Computed values

Compound & System & Theory & Remark & Result \\
\hline
N DB with two Si back bonds and one Ga back bond near the Si3N4/Al0.25Ga0.75N interfaces on the polar faces & 1.5 Å into the amorphous Si3N4 from interface 1, the metal face, (0001), of Al0.25Ga0.75N against Si3N4, total charge 0, reaction: N• + H2 → N-H + H & HISS & one path at one site in one model; the bonds that change differ from those named; the released atom ends up bonded, not free; not checked against measurements & final-state energy relative to the isolated neutral dangling bond and gas-phase H2 -1.67 eV; reaction energy for infinitely separated reactants and products -0.56 eV \\
Si dangling bond back-bonded to two Si and one O near the HfSiO4/Si(001) interface & 0.7 Å into the Si from interface 1, the upper (001) face of Si against HfSiO4, total charge 0, reaction: Si• + H2 → Si-H + H & r²SCAN & one path at one site in one model; the released atom ends up bonded, not free; the products have a lower arrangement; the same calculation in HSE06 missed its lab check & final-state energy relative to the isolated neutral dangling bond and gas-phase H2 0.03 eV \\